{"compound": "CH3C(CH)N on the mixed cobalt/silicon-terminated CoSi (100) surface", "method": "rev-vdW-DF2", "C-N bond length within the adsorbate [Å]": 1.39}
{"compound": "SiBr3N(CH3)2 adsorbed on Si-terminated TaSi2(10-12)", "method": "rev-vdW-DF2", "C-N bond length within the adsorbate [Å]": 1.48, "N-Si bond length within the adsorbate [Å]": 1.75, "longest Si-Br bond length within the adsorbate [Å]": 2.23}